First-principles data

Within r²SCAN, ZrNbFe2As2 (Pmn2_1) is found to have a formation enthalpy of -0.51 eV per atom. CuSn2 (Pnma) was studied in r2SCAN+SOC, where its formation enthalpy equals 0.12 eV per atom. CrAl12 (Im-3) was studied in MACE-MPA-0 (machine-learned potential), where its formation enthalpy equals -0.07 eV per atom. In5AlP2As4 (P3m1) was studied in GGA-PBEsol, where its formation enthalpy equals -0.21 eV per atom.